At the PBEsol level, rhombohedral B25In2P27 (R3m) (two widely spaced dopants) shows an energy change ΔE on forming the pair from isolated defects of -0.930 eV.
According to PBEsol+SOC, the Sc_Hf defect in cubic Hf3La2O9 (I23) (1 out of 6) has a total spin moment ms of the cell of 0.933 μB, a maximum atom-resolved spin moment of 0.211 μB and a largest single-atom μ_orb (magnitude) of 0.006 μB.
According to LDA, the Mo_Hf (q = 0) defect in cubic HfMo4Sc (F-43m) (24-atom supercell, referenced to the pure elements) (remark: doubtful: it includes the strain energy of another functional's geometry) has a formation enthalpy of 1.4 eV.
According to r2SCAN, the Sb_Ta defect in trigonal C5Si4Ta (P3m1) (1 out of 4) has a near-Fermi-level density of states (DOS, window half-width ≈ 0.4 eV) of 0.181 states/eV per atom.